Simulation summary

ZrTi2NbN4 in #10 / r2SCAN / resistivity times mean free path along worst axis: 8.53 ×10⁻¹⁶ Ω m²
Li3Tl3MgCl8 in #166 / r2SCAN+rVV10 / electrons per atom (filled shells, Tl 6s): 1.9 / band centre from the valence band top (filled shells, Tl 6s): -3.42 eV / electrons per atom (filled shells, Tl 6p): 0.8 / electrons per atom (filled shells, Cl 3p): 5.6 / band centre from the valence band top (filled shells, Cl 3p): -2.06 eV
Nb12Ga3Si in #47 / r2SCAN / field gradient Vzz (Si): -0.50 ×10²¹ V/m² / field gradient's asymmetry (Si): 0.47
CuCo2O4 in R3m / r2SCAN+U (remark: One compound that might be among its lowest competing phases, Cu5Co19O32 (structure by analogy, space group R3m, with 56 atoms in its primitive cell), went uncalculated, so the energy above the hull may be too low) / energy above hull: 23 meV/atom
LaYSb in I4/mmm / r2SCAN+rVV10 / states at the Fermi level: 0.71 per eV per atom
C6H4Cl8N2P4 in #14 / r2SCAN+rVV10 / mean Bader basin volume (C): 10.6 Å³ / mean Bader basin volume (H): 6.1 Å³ / mean Bader basin volume (P): 15.7 Å³ / mean Bader basin volume (N): 13.3 Å³ / mean Bader basin volume (Cl): 31.6 Å³
Y8P4Se3S in #166 / r2SCAN / band centre from the Fermi level (filled shells, S 3p): -4.92 eV
Ba8RhP3I4 in #166 / r2SCAN+rVV10 / electrons per atom (filled shells, Ba 5p): 6.0 / band centre from the valence band top (filled shells, Ba 5p): -12.76 eV / electrons per atom (filled shells, Rh 4d): 9.2 / band centre from the valence band top (filled shells, Rh 4d): -0.41 eV / electrons per atom (filled shells, P 3p): 5.0 / band centre from the valence band top (filled shells, P 3p): -0.38 eV
CsTlRhF6 in #149 / r2SCAN / volume: 22.2 Å³/atom
Cs2Ga3 in #139 / r2SCAN / volume: 32.1 Å³/atom
Y3Co3Al in #63 / r2SCAN / volume: 19.5 Å³/atom
RbLiTeS3 in #63 / r2SCAN+rVV10 shifted to the HSE06 gap / theoretical onset above band gap: 0.27 eV / onset of direct absorption at 10 per μm: 0.68 eV / direct absorption at 589 nm: 7.0 per μm / efficiency of an ideal solar cell 0.5 μm thick by direct absorption: 5.0 %
Zr2Rh3Pt3 in Pmmm / r2SCAN / elastic constant (C11): 366 GPa / elastic constant (C12): 176 GPa / elastic constant (C13): 175 GPa / elastic constant (C22): 365 GPa / elastic constant (C23): 176 GPa / elastic constant (C33): 361 GPa
HfMnGa in #194 / r2SCAN / electrons per atom (filled shells, Hf 5d): 3.2 / band centre from the Fermi level (filled shells, Hf 5d): -2.25 eV / electrons per atom (filled shells, Mn 3d): 5.6 / band centre from the Fermi level (filled shells, Mn 3d): -2.87 eV / electrons per atom (filled shells, Ga 4s): 1.2 / band centre from the Fermi level (filled shells, Ga 4s): -7.10 eV
PtAuIn2 in #164 / r2SCAN / permittivity at 633 nm (ε1): -11 / permittivity at 633 nm (ε2): 11
Ca3AgZn8 in R3m / r2SCAN / field gradient Vzz (Ag): 0.39 ×10²¹ V/m² / field gradient's asymmetry (Ag): 0.00